PBEsol on HSE06 geometries run on amorphous HfO2 film on amorphous In2O3, In vacancy with added 3 H (charge +6; 3.0 Å into the amorphous In2O3 from the interface; nearest its centre are H at 0.9 Å, O at 1.0 Å and O at 2.0 Å) in a stack (remark: atoms' shifts narrowly missed their lab check; one small model of the interface; includes a wider rearrangement of the stack; an unsure alignment) finished: defect-induced In 3d core-level binding energy shift (initial-state approximation, single atom at 5.2 Å from the defect centre, higher-valued of 2 groups there) = 0.46 eV, initial-state contribution to the defect-induced O 1s binding-energy shift of an atom 5.5 Å from the defect's center = 0.76 eV